Relaxed structures from a DFT study of P on Ge's site next to interstitial O in SiGe (F-43m); an ordered alloy

They can include metastable forms, forms that only their symmetry keeps from distorting, and reference structures, such as a clean host or a free molecule. Many lattices were held, and may come from another functional. Learned potentials proposed many of the starting structures, and made any amorphous part.

A supercell with the defect (31 Ge, 1 O, 1 P and 32 Si atoms, charge -1), relaxed in r2SCAN:
65
Lattice="-0.0001 0 -11.0936 11.0935 0 0.0001 0 -11.0935 0" pbc="T T T"
Ge 8.298 -8.314 -11.077
Ge 0.011 -5.548 -11.071
Ge 8.339 -2.782 -11.084
Ge 5.575 -0.028 -11.068
Ge 11.08 -11.078 -11.034
Si 1.405 -4.109 -9.757
Si 4.117 -1.406 -9.752
Si 1.387 -9.704 -9.686
Si 6.921 -9.698 -9.687
Si 4.154 -6.938 -9.718
Si 9.705 -6.935 -9.701
Si 6.925 -4.159 -9.708
Si 9.712 -1.392 -9.681
Ge 2.797 -11.092 -8.32
Ge 0.016 -8.3 -8.311
Ge 5.523 -8.324 -8.301
Ge 2.754 -5.537 -8.33
Ge 8.318 -5.548 -8.319
Ge 0.011 -2.795 -8.318
Ge 5.522 -2.762 -8.341
Ge 8.314 -0.001 -8.315
Si 9.715 -9.701 -6.952
Si 1.389 -1.384 -6.956
Si 4.119 -9.683 -6.894
Si 1.424 -6.969 -6.898
Si 6.929 -6.935 -6.932
Si 9.705 -4.166 -6.931
Si 4.154 -4.148 -6.929
Si 6.924 -1.398 -6.947
Ge 5.576 -11.064 -5.572
Ge 8.339 -8.317 -5.55
Ge 0.016 -5.556 -5.567
Ge 8.298 -2.789 -5.552
Ge 11.081 -0.023 -5.594
Ge 5.522 -5.566 -5.542
Ge 2.767 -2.741 -5.518
Ge 2.66 -8.456 -5.411
Si 6.966 -9.71 -4.157
Si 4.119 -6.973 -4.184
Si 9.715 -6.915 -4.166
Si 1.388 -4.181 -4.163
Si 6.921 -4.18 -4.17
Si 4.256 -1.375 -4.152
Si 9.704 -1.42 -4.185
Si 1.24 -9.997 -3.869
Ge 5.576 -8.295 -2.803
Ge 8.314 -5.551 -2.772
Ge 2.797 -5.546 -2.774
Ge 11.08 -2.833 -2.79
O 0.473 -0.001 -2.773
P 3.063 -0.001 -2.772
Ge 8.354 -0.004 -2.769
Ge 11.081 -8.272 -2.749
Ge 5.576 -2.798 -2.745
Si 1.226 -1.093 -1.681
Si 4.255 -9.715 -1.399
Si 9.704 -9.682 -1.353
Si 1.389 -6.91 -1.388
Si 6.924 -6.92 -1.376
Si 9.712 -4.185 -1.382
Si 4.117 -4.114 -1.367
Si 6.963 -1.387 -1.386
Ge 2.652 -2.627 -0.147
Ge 2.767 -8.349 -0.032
Ge 5.522 -5.526 -0.011

A supercell with the defect (31 Ge, 1 O, 1 P and 32 Si atoms, charge -1), relaxed in HSE06:
65
Lattice="-0.0001 0 -11.0936 11.0935 0 0.0001 0 -11.0935 0" pbc="T T T"
Ge 8.302 -8.318 -11.081
Ge 0.011 -5.547 -11.071
Ge 8.337 -2.781 -11.085
Ge 5.573 -0.028 -11.071
Ge 11.083 -11.078 -11.033
Si 1.406 -4.109 -9.757
Si 4.118 -1.407 -9.753
Si 1.388 -9.704 -9.684
Si 6.921 -9.697 -9.69
Si 4.154 -6.938 -9.718
Si 9.704 -6.936 -9.703
Si 6.926 -4.159 -9.708
Si 9.711 -1.392 -9.682
Ge 0.016 -8.3 -8.311
Ge 5.525 -8.324 -8.301
Ge 2.755 -5.538 -8.329
Ge 8.32 -5.548 -8.319
Ge 0.011 -2.796 -8.319
Ge 5.524 -2.763 -8.34
Ge 2.8 0.001 -8.32
Ge 8.313 -0.001 -8.315
Si 9.714 -9.7 -6.952
Si 1.39 -1.385 -6.958
Si 4.12 -9.681 -6.895
Si 1.424 -6.97 -6.897
Si 6.929 -6.935 -6.932
Si 9.704 -4.164 -6.931
Si 4.155 -4.149 -6.929
Si 6.924 -1.398 -6.946
Ge 5.574 -11.065 -5.57
Ge 0.015 -5.557 -5.567
Ge 11.085 -0.022 -5.594
Ge 8.338 -8.318 -5.549
Ge 5.524 -5.565 -5.542
Ge 8.302 -2.786 -5.549
Ge 2.766 -2.743 -5.519
Ge 2.66 -8.46 -5.406
Si 6.964 -9.711 -4.156
Si 4.12 -6.972 -4.186
Si 9.714 -6.915 -4.166
Si 1.389 -4.183 -4.164
Si 6.921 -4.176 -4.17
Si 4.248 -1.373 -4.152
Si 9.71 -1.417 -4.182
Si 1.237 -10 -3.866
Ge 5.574 -8.297 -2.802
Ge 8.313 -5.551 -2.772
Ge 2.8 -5.547 -2.774
Ge 11.083 -2.833 -2.789
O 0.467 -0.001 -2.772
P 3.052 -0.001 -2.772
Ge 8.357 -0.004 -2.77
Ge 11.085 -8.272 -2.75
Ge 5.573 -2.796 -2.745
Si 1.224 -1.09 -1.684
Si 4.248 -9.715 -1.4
Si 9.71 -9.685 -1.356
Si 1.39 -6.908 -1.388
Si 6.924 -6.921 -1.376
Si 9.711 -4.184 -1.382
Si 4.118 -4.114 -1.366
Si 6.962 -1.385 -1.388
Ge 2.651 -2.624 -0.149
Ge 2.766 -8.348 -0.03
Ge 5.524 -5.527 -0.01

A supercell with the defect (31 Ge, 1 O, 1 P and 32 Si atoms, charge -1), relaxed in PBEsol:
65
Lattice="-0.0001 0 -11.0936 11.0935 0 0.0001 0 -11.0935 0" pbc="T T T"
Ge 8.308 -8.324 -11.084
Ge 0.011 -5.549 -11.067
Ge 8.338 -2.782 -11.084
Ge 5.574 -0.031 -11.07
Ge 11.084 -11.082 -11.026
Si 1.408 -4.106 -9.76
Si 4.116 -1.412 -9.757
Si 1.389 -9.703 -9.682
Si 6.921 -9.696 -9.691
Si 4.154 -6.939 -9.719
Si 9.704 -6.938 -9.702
Si 6.925 -4.16 -9.707
Si 9.71 -1.395 -9.677
Ge 2.805 -11.092 -8.322
Ge 0.017 -8.297 -8.309
Ge 5.524 -8.324 -8.302
Ge 2.754 -5.535 -8.331
Ge 8.32 -5.547 -8.319
Ge 0.012 -2.799 -8.317
Ge 5.524 -2.762 -8.34
Ge 8.31 -0.002 -8.314
Si 9.713 -9.698 -6.954
Si 1.392 -1.384 -6.963
Si 4.118 -9.678 -6.894
Si 1.431 -6.971 -6.896
Si 6.93 -6.934 -6.932
Si 9.704 -4.165 -6.928
Si 4.154 -4.148 -6.929
Si 6.924 -1.4 -6.942
Ge 5.573 -11.063 -5.571
Ge 0.017 -5.558 -5.57
Ge 11.087 -0.02 -5.602
Ge 8.336 -8.318 -5.549
Ge 5.524 -5.565 -5.543
Ge 8.308 -2.783 -5.543
Ge 2.765 -2.742 -5.519
Ge 2.655 -8.465 -5.402
Si 6.964 -9.712 -4.155
Si 4.119 -6.973 -4.189
Si 9.713 -6.913 -4.168
Si 1.39 -4.186 -4.164
Si 6.921 -4.176 -4.171
Si 4.25 -1.375 -4.153
Si 9.722 -1.411 -4.175
Si 1.239 -9.994 -3.872
Ge 5.573 -8.296 -2.804
Ge 11.088 -8.264 -2.752
Ge 8.31 -5.553 -2.771
Ge 2.805 -5.545 -2.774
Ge 11.085 -2.841 -2.785
O 0.431 0.001 -2.775
P 3.044 -0.001 -2.772
Ge 8.358 -0.003 -2.77
Ge 5.574 -2.797 -2.742
Si 1.22 -1.093 -1.681
Si 4.25 -9.714 -1.398
Si 9.722 -9.692 -1.362
Si 1.393 -6.902 -1.388
Si 6.924 -6.925 -1.373
Si 9.71 -4.19 -1.379
Si 4.116 -4.11 -1.362
Si 6.965 -1.384 -1.389
Ge 2.64 -2.615 -0.158
Ge 2.764 -8.348 -0.032
Ge 5.523 -5.527 -0.011

A supercell with the defect (31 Ge, 1 O, 1 P and 32 Si atoms, charge -1), relaxed in RPBE:
65
Lattice="-0.0001 0 -11.0936 11.0935 0 0.0001 0 -11.0935 0" pbc="T T T"
Ge 8.304 -8.321 -11.082
Ge 0.011 -5.548 -11.067
Ge 8.337 -2.782 -11.084
Ge 5.574 -0.031 -11.07
Ge 11.084 -11.083 -11.025
Si 1.409 -4.106 -9.76
Si 4.117 -1.412 -9.756
Si 1.39 -9.704 -9.681
Si 6.92 -9.696 -9.69
Si 4.152 -6.94 -9.72
Si 9.704 -6.938 -9.702
Si 6.925 -4.161 -9.706
Si 9.71 -1.396 -9.676
Ge 2.806 -11.092 -8.322
Ge 0.017 -8.297 -8.31
Ge 5.523 -8.322 -8.301
Ge 2.754 -5.536 -8.33
Ge 8.32 -5.547 -8.319
Ge 0.012 -2.799 -8.317
Ge 5.522 -2.763 -8.34
Ge 8.31 -0.001 -8.315
Si 9.712 -9.698 -6.955
Si 1.393 -1.384 -6.963
Si 4.119 -9.678 -6.893
Si 1.431 -6.972 -6.895
Si 6.93 -6.935 -6.932
Si 9.704 -4.165 -6.929
Si 4.152 -4.147 -6.927
Si 6.923 -1.4 -6.944
Ge 5.573 -11.062 -5.571
Ge 0.017 -5.558 -5.57
Ge 11.088 -0.018 -5.603
Ge 8.336 -8.318 -5.549
Ge 5.522 -5.565 -5.544
Ge 8.304 -2.784 -5.546
Ge 2.764 -2.74 -5.518
Ge 2.656 -8.465 -5.402
Si 6.965 -9.713 -4.154
Si 4.119 -6.974 -4.189
Si 9.712 -6.913 -4.168
Si 1.39 -4.187 -4.164
Si 6.92 -4.177 -4.171
Si 4.249 -1.374 -4.151
Si 9.718 -1.415 -4.18
Si 1.25 -9.989 -3.877
Ge 5.573 -8.295 -2.804
Ge 11.088 -8.263 -2.753
Ge 8.31 -5.552 -2.772
Ge 2.806 -5.545 -2.774
Ge 11.084 -2.842 -2.785
O 0.436 0.001 -2.775
P 3.049 -0.001 -2.772
Ge 8.358 -0.003 -2.77
Ge 5.574 -2.797 -2.742
Si 1.23 -1.098 -1.676
Si 4.249 -9.716 -1.4
Si 9.718 -9.687 -1.358
Si 1.393 -6.902 -1.388
Si 6.923 -6.923 -1.373
Si 9.71 -4.19 -1.378
Si 4.117 -4.111 -1.361
Si 6.965 -1.384 -1.389
Ge 2.641 -2.616 -0.157
Ge 2.764 -8.349 -0.033
Ge 5.521 -5.527 -0.01
